| Formula | Case | Functional | Remark | Electron affinity (EA) [eV] |
|---|---|---|---|---|
| BiBr3 | sheet | HSE06@PBE | - | 3.89 |
| GeSb2Se2Te2 | two-dimensional (2D) nanosheet, +1.5% uniaxial strain along the shortest lattice vector, other dimensions fixed | DFT-LDA | doubtful | 5.92 |
| ZrSnN2Cl2 | two-dimensional (2D) nanosheet, biaxial strain ε∥ = -1% | DFT (PBEsol) | - | 5.61 |
| W2MoSe6 | two-dimensional (2D) nanosheet, constrained to the W2MoS6 lattice | DFT-LDA | - | 3.91 |
| WSe2 | two-dimensional (2D) nanosheet, biaxial strain ε∥ = +1% | rSCAN | - | 3.90 |
| PtPdSe2S2 | sheet, +1% uniaxial strain along a shortest lattice vector | r2SCAN meta-GGA | doubtful | 4.50 |
| Ga2Sb2S3Te3 | two-dimensional (2D) nanosheet | SCAN | doubtful | 4.50 |
| TiSnS4 | two-dimensional (2D) nanosheet | HSEsol | - | 6.27 |
| HfTiS2Se2 | two-dimensional (2D) nanosheet, +1.5% uniaxial strain along the shortest lattice vector | SCAN | - | 5.43 |
| InGaS2 | two-dimensional (2D) nanosheet | DFT (PBE) | doubtful | 4.44 |
| In8Te2Se5S | sheet, -3% uniaxial strain in its plane, at right angles to a shortest lattice vector | HSE06@PBE | - | 3.86 |
| HfTiS4 | sheet | optB88-vdW | - | 5.96 |
| AgGaBr4 | two-dimensional (2D) nanosheet | DFT (PBEsol) | - | 4.79 |
| HfZrS4 | two-dimensional (2D) nanosheet, +3% in-plane uniaxial strain perpendicular to the shortest lattice vector, other dimensions fixed | PBE+SOC | - | 5.19 |
| Ga2SeS | two-dimensional (2D) nanosheet, biaxial strain ε∥ = +2% | HSE06@PBE | doubtful | 3.92 |
| YCl3 | two-dimensional (2D) nanosheet | WC | - | 3.28 |
| GeSb2SeTe3 | two-dimensional (2D) nanosheet | r2SCAN meta-GGA | doubtful | 4.61 |
| WMoS3Se | two-dimensional (2D) nanosheet | r2SCAN meta-GGA | doubtful | 4.35 |
| GeS | two-dimensional (2D) nanosheet, biaxial strain ε∥ = +1.5% | DFT (PBE) | - | 3.30 |
| VReS4 | two-dimensional (2D) nanosheet, biaxial strain ε∥ = -2% | AM05 | - | 4.32 |
| Bi2SeS2 | two-dimensional (2D) nanosheet | DFT (PBE) | - | 3.83 |
| W2Se3Te | two-dimensional (2D) nanosheet, biaxial strain ε∥ = +0.8% | DFT-LDA | doubtful | 3.53 |
| MoSSe | two-dimensional (2D) nanosheet, biaxial strain ε∥ = +2% | DFT (PBE) | doubtful | 4.03 |
| AgBiCl4 | two-dimensional (2D) nanosheet | r2SCAN meta-GGA | - | 4.42 |
| BiSb5Se9 | sheet, +2.4% uniaxial strain in its plane, at right angles to a shortest lattice vector | HSE06@PBE | - | 4.80 |
| WMo2S4TeSe | two-dimensional (2D) nanosheet, biaxial strain ε∥ = +3% | LAK | doubtful | 3.98 |
| BiSbN2F2 | two-dimensional (2D) nanosheet | HSE06+D3(BJ) | - | 4.25 |
| Sb2STe2 | two-dimensional (2D) nanosheet | DFT (PBEsol) | doubtful | 4.05 |
| BiNbS2Se2 | two-dimensional (2D) nanosheet, biaxial strain ε∥ = +1.5% | DFT (PBE) | - | 5.21 |
| ThTe2I2 | two-dimensional (2D) nanosheet | r2SCAN meta-GGA | - | 3.95 |
| WMoS2Te2 | two-dimensional (2D) nanosheet, biaxial strain ε∥ = +1% | HSE06@PBE | - | 3.65 |
| CdPbO2 | two-dimensional (2D) nanosheet, biaxial strain ε∥ = +1% | rev-vdW-DF2 | - | 2.71 |